Computed values

With r2SCAN + Landauer transport, we obtain for the Σ49 (9-14)[11-2] symmetric tilt grain boundary in bcc W (remark: this method missed its lab check) a RA of 1.61 fΩ m², an electron reflection coefficient R (mean) of 58.0 % and a G/A (Landauer) of 0.3595 ×10¹⁵ S/m².
With RPBE//rev-vdW-DF2, we obtain for the reaction Cu(P(CH3)3)(acac)(g) + 34 Al(CH3)2Cl(g) → CuAl2(s) + 15 AlH(CH3)2(g) + 17 Al(CH3)Cl2(g) + P(CH3)3(g) + CH2CCHCCH(g) + 3/2 C2H2(g) + 2 CO(g) + 16 CH3(g) (acac: acetylacetonate) (remark: this method missed its lab check, putting depositions too far uphill) a ΔE_elec of reaction of 47.54 eV, a ΔG_rxn (200 °C, each gas at 1 bar) of 31.93 eV, a ΔG_rxn (300 °C, each gas at 1 bar) of 29.42 eV and a ΔG_rxn (400 °C, each gas at 1 bar) of 26.88 eV.